DFT results

| compound | symmetry | case | functional | remark | result |
|---|---|---|---|---|---|
| Ti$_{2}$Al$_{5}$Ag | Amm2, orthorhombic | - | PBEsol | - | N(E) within ~0.4 eV of E$_{F}$ 0.562 states/eV per atom; VRH shear modulus G 62.79 GPa; E$_{Hill}$ 159.1 GPa; highest Γ-point phonon frequency of the simulation cell 355.5 cm^-1; maximum local spin moment 0.162 μB; ΔH$_{mix}$ relative to TiAg$_{3}$ (P63/mmc) and TiAl$_{3}$ (P63/mmc) -48.65 meV/atom |
| Au$_{3}$Sn$_{6}$BiSb$_{2}$ | C2/m, monoclinic | uniaxially strained by -1.5% along [001] | HISS | - | N(E) within ~0.4 eV of E$_{F}$ 0.373 states/eV per atom; energy difference ΔE with respect to the unstrained lattice 0.931 meV/atom; uniaxial tensile stress (negative in compression) -0.887 GPa |
| Rh$_{3}$Pt$_{6}$Zn$_{2}$Cd | C2/m, monoclinic | - | BLYP | - | N(E) within ~0.4 eV of E$_{F}$ 0.916 states/eV per atom |
| SiC (silicon carbide) | Ama2, orthorhombic | - | GFN1-xTB (tight binding) | doubtful: it relaxed to a cell whose proportions differ from the given one's by over 8% | N(E) within ~0.4 eV of E$_{F}$ 0.323 states/eV per atom |
| BaZnF$_{5}$ | C2/c, monoclinic | - | PBEsol | - | N(E) within ~0.4 eV of E$_{F}$ 0.765 states/eV per atom; VRH shear modulus G 15.47 GPa; E$_{Hill}$ 41.96 GPa; Hill-averaged Poisson ratio 0.356; speed of sound (longitudinal, polycrystalline) 4.136 km/s; aggregate shear-wave velocity V$_{S}$ 1.956 km/s |
| RhNiIn₂ | P4/mmm | - | WC | - | N(E) within ~0.4 eV of E$_{F}$ 0.578 states/eV per atom |
| Ta2Nb2W4B3C | Cm | - | r2SCAN+D3(BJ)-ATM | - | N(E) within ~0.4 eV of E$_{F}$ 0.365 states/eV per atom; ΔH$_{mix}$ relative to TaNbW$_{2}$C$_{2}$ (Pm) and TaNbW$_{2}$B$_{2}$ (Pm) -0.504 meV/atom |
| PdAu3 | Imm2 | - | r²SCAN | - | N(E) within ~0.4 eV of E$_{F}$ 0.333 states/eV per atom; highest Γ-point phonon frequency of the simulation cell 165.3 cm^-1; mixing enthalpy (reference states: Pd and Au, both in space group P63/mmc) -75.31 meV/atom |
| ZnSi | Pnma, orthorhombic | - | vdW-DF-cx | - | N(E) within ~0.4 eV of E$_{F}$ 0.283 states/eV per atom |
| PdPtNi$_{8}$ | P4/m, tetragonal | - | HSE06 | doubtful: it relaxed to a cell whose proportions differ from the given one's by over 8% | N(E) within ~0.4 eV of E$_{F}$ 0.394 states/eV per atom; spin polarisation of the electronic states near the Fermi level -42.98 %; maximum local spin moment 0.972 μB; ΔH$_{mix}$ relative to PtNi$_{4}$ (I4/m) and PdNi$_{4}$ (I4/m) -0.022 meV/atom |
| Zr$_{6}$Zn$_{4}$InSn | I4/mmm, tetragonal | - | rev-vdW-DF2 | - | N(E) within ~0.4 eV of E$_{F}$ 0.756 states/eV per atom |
| TiTa$_{2}$Nb$_{3}$N$_{6}$ | P3m1, trigonal | - | optB88-vdW | - | N(E) within ~0.4 eV of E$_{F}$ 0.311 states/eV per atom |
| Zr$_{8}$AgAuIn$_{2}$ | C2/m, monoclinic | +3% equibiaxial strain in (001), other strain components zero | optB88-vdW | - | N(E) within ~0.4 eV of E$_{F}$ 1.040 states/eV per atom |
| BaTl$_{2}$Te$_{4}$ | Cccm, orthorhombic | - | TM | - | N(E) within ~0.4 eV of E$_{F}$ 0.109 states/eV per atom |
| NbRhSb | F$\bar{4}$3m, cubic | - | AM05 | - | N(E) within ~0.4 eV of E$_{F}$ 1.149 states/eV per atom; maximum local spin moment 0.000 μB |
| FePt$_{4}$ | C2/m, monoclinic | - | r²SCAN | - | N(E) within ~0.4 eV of E$_{F}$ 0.964 states/eV per atom; spin polarisation of the electronic states near the Fermi level -12.50 %; maximum local spin moment 3.292 μB |
| Sn$_{4}$Cd$_{2}$SeTe$_{5}$ | P3m1, trigonal | - | LDA | - | N(E) within ~0.4 eV of E$_{F}$ 0.204 states/eV per atom |
| Ba3Lu2O7 | I4/mmm | at 6 GPa | rev-vdW-DF2 | - | N(E) within ~0.4 eV of E$_{F}$ 0.817 states/eV per atom |
| PdPtTe$_{2}$ | C2/m, monoclinic | - | LDA | - | N(E) within ~0.4 eV of E$_{F}$ 0.518 states/eV per atom |
| TiNb$_{2}$Ir$_{9}$ | P$\bar{3}$m1, trigonal | - | r²SCAN | - | N(E) within ~0.4 eV of E$_{F}$ 0.448 states/eV per atom; VRH shear modulus G 214.6 GPa; E$_{Hill}$ 530.5 GPa; highest Γ-point phonon frequency of the simulation cell 248.2 cm^-1; ΔH$_{mix}$ relative to TiIr$_{3}$ (Pm$\bar{3}$m) and NbIr$_{3}$ (Pm$\bar{3}$m) -11.86 meV/atom; Hill-averaged Poisson ratio 0.236 |
| TiZrSb | I4/mmm, tetragonal | - | PBEsol | - | N(E) within ~0.4 eV of E$_{F}$ 0.899 states/eV per atom; highest Γ-point phonon frequency of the simulation cell 270.4 cm^-1 |
| Ga$_{3}$AlSeTe$_{3}$S$_{2}$ | Cm, monoclinic | - | vdW-DF2 | - | N(E) within ~0.4 eV of E$_{F}$ 0.094 states/eV per atom |
| GdCo$_{3}$Pt$_{2}$ | P6/mmm, hexagonal | - | PBEsol | - | N(E) within ~0.4 eV of E$_{F}$ 1.259 states/eV per atom; spin polarisation of the electronic states near the Fermi level -61.22 %; highest Γ-point phonon frequency of the simulation cell 256.9 cm^-1; maximum local spin moment 6.836 μB |
| TiGe3Te8 | P2 | - | HSE06 | - | N(E) within ~0.4 eV of E$_{F}$ 0.256 states/eV per atom |